DFT results

PBE0 run on orthorhombic barium dihydride, Ca atom occupying a Ba lattice site, 1 of 8 replaced finished: theoretical widest gap near the Fermi level = 4.317 eV, theoretical gap between filled and empty levels = 4.317 eV
TPSS run on rhombohedral GeSb₂STe₃ [#160], I atom occupying a S lattice site, 1 of 4 replaced finished: theoretical widest gap near the Fermi level = 0.302 eV, theoretical gap between filled and empty levels = 0.000 eV
PBE+D4 run on orthorhombic SiSe2 [Ibam], neutral Si vacancy, 36-atom cell finished: theoretical widest gap near the Fermi level = 1.178 eV, theoretical gap between filled and empty levels = 1.178 eV; vs lab value: undoped SiSe2 (phase not stated): band gap = 2.4 eV
PBE+D3 run on Al2PSb [R3m], neutral F interstitial, 28-atom cell finished: theoretical widest gap near the Fermi level = 0.566 eV, theoretical gap between filled and empty levels = 0.000 eV